Calculated properties

formula, symmetry, functional, formation energy from the elements [eV per atom], experimental value
Ga9Hf2Sc, #123, r²SCAN, -0.42, -
U3RbCs4O12, #229, r²SCAN, -2.77, -
Pr6Cs4C2I13, #141, r²SCAN+rVV10, -1.54, -
Zn4Cu3Y2, #69, r²SCAN, -0.27, -
Nb3Ta2Ti2, #12, r²SCAN, 0.05, -
HgMgSe2, #122, r²SCAN+rVV10, -0.83, -
Np3Tl3NaS8, #166, r²SCAN+rVV10, -1.35, -
Al3Ir2NiTi2Hf, #38, r²SCAN, -0.86, -
lecontite (NH4NaSO4·2H2O), -, r²SCAN+rVV10, -1.20, -
Sr2Cu3AuSb4, P-4m2, r²SCAN, -0.52, -
Ca2NiRhO6, C2/m, r²SCAN+U, -1.90, -
Al7Au3Ce, #167, r²SCAN, -0.55, -
In2PbTl2Cl6, #12, r²SCAN+rVV10, -1.14, -
Ce3TlRb3S8, #166, r²SCAN+rVV10, -1.71, -
NpCs2O2Cl4, #12, r²SCAN+rVV10, -2.49, formation enthalpy -2.3678 eV/atom (298.15 K)
Ni6Nd3Si2, #229, r²SCAN, -0.52, -
Cr2NbP, #63, r²SCAN, -0.41, -
Sn4Rh2Ba3, #12, r²SCAN, -0.69, -
AlCr5, #65, r²SCAN, -0.08, -
Y3NdS6, #11, r²SCAN, -2.42, -
PbBaI, #166, r²SCAN+rVV10, -1.29, -
Ru2Ir3Zn, P4/mmm, r²SCAN, -0.09, -
PuBa2KO6, #14, r²SCAN, -2.76, -
Ba8Ge2Si, #12, r²SCAN, -0.39, -